Calculated properties

## ScAg2In in Fm-3m, (110) surface
r2SCAN results
energy of adsorption of H2O (r²SCAN meta-GGA): -1.10 eV
energy of adsorption of NH3 (r²SCAN meta-GGA): -1.33 eV
H2O adsorption energy minus NH3 adsorption energy with the r2SCAN meta-GGA functional: 0.228 eV

## AlScY in Cmcm, (011)-oriented surface
r2SCAN results
surface energy per unit area: 1.39 J/m2

## GaAg8La7O16 in R-3m, spin-unpolarized
B3LYP results
formation energy: -2.26 eV/atom

## La4InTe3 in I4/mmm
r2SCAN+rVV10 results
mass density: 6.40 g cm⁻³
energy above the convex hull of competing phases: -9 meV atom⁻¹
cohesive energy: 4.94 eV/atom
density of states at the Fermi level: 0.37 per eV per atom

## Ta2Sr2O7 in Cmcm
r2SCAN results
elastic shear modulus: 77 GPa
E: 195 GPa

## Pb2Li2S3 in C2/m, (110)-oriented surface
r2SCAN+rVV10 results
surface energy per unit area: 0.47 J/m2

## Ir4Ti in C2/m, (11-2)-oriented surface
r2SCAN results
surface energy per unit area: 2.38 J/m2

## B2 BeRh
r2SCAN results
formation energy: -0.63 eV/atom

## Sr2ErTaO6 in P21/c, neutral O vacancy
r2SCAN results
remark: 4f moments left out
change in net magnetic moment per vacancy: 0.00 μB

## Ag5LaBa2Se6 in C2/m
r2SCAN+rVV10 results
computed E_g: 1.49 eV

## CaBeO2 in P3121
r2SCAN results
elastic shear modulus: 86 GPa
E: 216 GPa

## IrPr2Si2 in C2/m
r2SCAN results
remark: 4f moments left out
maximum local magnetic moment: 0.18 μB
magnetisation μ_0M: 0.00 T
abs((N_↑ − N_↓)/(N_↑ + N_↓)) at E_F: 0.00 %
energetic preference for ferromagnetism over the lowest-lying alternative ordering: -6 meV per magnetic atom